Crystal, Symmetry, System, Theory, Remark, Voronoi spin population of the atom [electrons]
diamond cubic Si, Fd-3m, "interstitial vanadium (V, which isn't a vacancy), charge +1, spin 2, about D2d symmetry, nucleus: Si with 4 Si at 2.35 to 2.36 Å, 4.52 Å from the atom with the most spin, mean of 8 alike", DD-PBE0 on HSE06 geometries, the ground state is unsure, 0.008